First-principles data

HISS run on V_O–2H complex in amorphous InGaZnO4 (quench rate 3 K/ps) (remark: a learned potential made the glass; not checked against measurements) finished: σ[ε(+2/0)], site-to-site = 0.24 eV, transition energy E(+2/0), standard deviation over sites, after any downhill jump in each charge state = 0.28 eV
DFT-HSE06 run on interstitial H in amorphous In-Ga-Zn-O with an In:Ga:Zn atomic ratio of 2:1:1 (remark: a learned potential made the glass; not checked against measurements; the RPA puts such levels lower in energy; some of its traps are shallow in r2SCAN, and may ionise in a larger cell) finished: σ[ε(+1/-1)], site-to-site = 0.29 eV, transition energy E(+1/-1), standard deviation over sites, after any downhill jump in each charge state = 0.29 eV
DFT-HSE06 run on amorphous Ga2O3 containing an H_i defect (remark: a learned potential made the glass; not checked against measurements; the RPA puts such levels lower in energy) finished: σ[ε(+1/-1)], site-to-site = 0.18 eV, transition energy E(+1/-1), standard deviation over sites, after any downhill jump in each charge state = 0.17 eV, std. dev. among sites of the +1/-1 transition energy level (only hydride sites kept for q = -1) = 0.21 eV
DFT-HSE06 run on interstitial O in amorphous In-Ga-Zn oxide (In:Ga:Zn = 1:3:2) (remark: a learned potential made the glass; not checked against measurements, and a related check on crystals missed) finished: σ[ε(0/-2)], site-to-site = 0.21 eV, standard deviation of ε(0/-2) − E_VBM across sites = 0.21 eV
DFT-HSE06 run on an O vacancy holding one H in amorphous In-Ga-Zn oxide (In:Ga:Zn = 2:1:3) (remark: a learned potential made the glass; not checked against measurements; the RPA puts such levels lower in energy; leaves out sites that trap nothing; some of its traps are shallow in r2SCAN, and may ionise in a larger cell) finished: σ[ε(+1/-1)], site-to-site = 0.27 eV, transition energy E(+1/-1), standard deviation over sites, after any downhill jump in each charge state = 0.31 eV
DFT-HSE06 run on Cl on O's site in amorphous Ga-Zn oxide (Ga:Zn = 1:5) (remark: a learned potential made the glass; not checked against measurements; some of its traps are shallow in r2SCAN, and may ionise in a larger cell) finished: σ[ε(+1/-1)], site-to-site = 0.44 eV
DD-PBE0 run on an O vacancy holding one H in amorphous In-Ga-Zn oxide (In:Ga:Zn = 5:1:3) (remark: a learned potential made the glass; not checked against measurements; leaves out sites that trap nothing; some of its traps are shallow in r2SCAN, and may ionise in a larger cell) finished: σ[ε(+1/-1)], site-to-site = 0.25 eV, transition energy E(+1/-1), standard deviation over sites, after any downhill jump in each charge state = 0.28 eV
DFT-r2SCAN run on nitrogen substituting for oxygen in amorphous indium zinc oxide with In:Zn = 1:5 (remark: a learned potential made the glass; not checked against measurements, and a related check on crystals missed; a single hole may be bound too weakly) finished: σ[ε(+1/0)], site-to-site = 0.30 eV, σ[ε(0/-1)], site-to-site = 0.10 eV, standard deviation of ε(+1/0) − E_VBM across sites = 0.33 eV, standard deviation of ε(0/-1) − E_VBM across sites = 0.11 eV
HISS run on one F atom replacing one O atom in amorphous In-Ga-Zn oxide (In:Ga:Zn atomic ratio 4:1:1) (remark: a learned potential made the glass; not checked against measurements; some sites trap no further electrons; some of its traps are shallow in r2SCAN, and may ionise in a larger cell) finished: σ[ε(+1/-1)], site-to-site = 0.40 eV
HSE06 (relaxed in HSE06) run on an O vacancy holding one H in amorphous In-Ga-Zn oxide (In:Ga:Zn = 1:3:6) (remark: a learned potential made the glass; not checked against measurements; the RPA puts such levels lower in energy; some of its traps are shallow in r2SCAN, and may ionise in a larger cell) finished: σ[ε(+1/-1)], site-to-site = 0.19 eV, transition energy E(+1/-1), standard deviation over sites, after any downhill jump in each charge state = 0.17 eV
DD-PBE0 run on nitrogen substituting for oxygen in amorphous indium gallium oxide with In:Ga = 2:1 (remark: a learned potential made the glass; not checked against measurements, and a related check on crystals missed) finished: σ[ε(+1/-1)], site-to-site = 0.27 eV, standard deviation of ε(+1/-1) − E_VBM across sites = 0.24 eV
DD-PBE0 run on H interstitial in an amorphous In-Ga mixed oxide (In:Ga = 1:1 by moles of metal) (remark: a learned potential made the glass; not checked against measurements; some of its traps are shallow in r2SCAN, and may ionise in a larger cell) finished: σ[ε(+1/-1)], site-to-site = 0.17 eV, transition energy E(+1/-1), standard deviation over sites, after any downhill jump in each charge state = 0.17 eV